Calculated properties

corundum-type Co₂O₃, ion: Cu, by: interstitial, directions: 1 by a search for hops corrected in HSE06 (with a learned potential, which alone relaxed some or all structures) => copper interstitial migration energy along the most favorable pathway (HSE06) 3.55 eV
NbBe₃ in P6₃/mmc by r2SCAN => heat of formation -0.2 eV per atom
Sr₃CaBi₁₂ in Pm, H in an interstitial position by r2SCAN+rVV10 => binding energy of a single interstitial H atom -0.61 eV, effective volume of one added hydrogen atom 3.1 Å3, change in the cell's net magnetic moment due to a single hydrogen interstitial 0.00 Bohr magnetons
Lu3Mg2GaHf2O12 in I41/acd by r2SCAN => atomic volume 12 Å³/atom
TlAgCd₂Se₄ in I-4 by r2SCAN => bulk modulus K 49 GPa
Fe₅Pt₄Au in P4/mmm, (001) slab by r2SCAN => work function 4.5 eV
Ca₂Sn₃GeP₄ in C2/m by r2SCAN => heat of formation -0.6 eV per atom
ThBPO₃N₂ in P2₁/c by HSE06 => calculated direct gap E_g^dir 5.24 eV
La₂CuAlO₆ in R-3 by r2SCAN => magnetization M 0.0 μ_B/atom
Ti₂Ge₃As in Amm2, (102) slab by r2SCAN => surface energy 0.6 J m⁻²
CaY₄Sb₄Te in I4/m, H in an interstitial position by r2SCAN (remark: in a cell of 10 atoms) => binding energy of a single interstitial H atom -1.07 eV, effective volume of one added hydrogen atom 1.4 Å3
chalcopyrite ZnGeP2 in I-42d by r2SCAN => heat of formation -0.3 eV per atom [experiment: formation enthalpy = -96.7 kJ/mol]
Cd2SiTe4 in I-4 by HSE06+D3 => magnetization M 0.0 μ_B/atom
BaTcO3 in P63/mmc by HSE06 => calculated direct gap E_g^dir 3.05 eV
bcc Ag by r2SCAN => magnetization M 0.0 μ_B/atom
BN in P3m1 by r2SCAN+rVV10 => magnetization M 0.0 μ_B/atom